Computed values

Task: estimate the DFT (r2SCAN) result for the (101) surface of tetragonal Ca₃Mg₄ [I4/mmm, #139] (7.4 Å film).
Answer: γ_surf 0.7 J/m^2

Q: What does PET-OMat-S (machine-learned potential) give for monoclinic Ge₄Hf₄Ni [C2/m, #12]?
A: The formation energy is -0.6 eV per atom.

Task: estimate the PET-OMat-S (machine-learned potential) result for the (112̄0) surface of hexagonal CTi₂V [P6₃/mmc, #194] (4.4 Å film).
Answer: γ_surf 2.1 J/m^2

Task: estimate the DFT (r2SCAN) result for the (001) surface of tetragonal HfSbY [P4/nmm, #129] (8.1 Å film).
Answer: γ_surf 0.9 J/m^2

Task: estimate the DFT-PBEsol result for copper at the germanium position in L12 GeNi₃ [Pm3̄m, #221] (1 in 8).
Answer: DOS within ~0.4 eV of E_F 0.949 states/eV per atom, spin polarization near the Fermi level -8.56 %, net magnetic moment of the simulation cell (spin only) 1.784 μB and maximum atom-resolved spin moment 0.088 μB

Q: What does DFT (r2SCAN) give for a neutral manganese-site vacancy (next to 4 Cr and 4 V) in tetragonal Cr₂Mn₃V [P4/mmm, #123] (24-atom cell)?
A: The average nearest-neighbor outward relaxation at the defect site is -0.050 Å and the maximum atomic displacement in the host lattice is 0.114 Å.

Task: estimate the r2SCAN+D3(BJ)-ATM result for a neutral sodium interstitial in rhombohedral Cl₆LaNa₃ [R3̄, #148] (30-atom cell, from the pure elements).
Answer: defect formation energy 0.3 eV

Task: estimate the DFT (r2SCAN) result for the (101) surface of tetragonal Ag₄Au [I4/mmm, #139] (8.5 Å film).
Answer: computed band gap 0.0 eV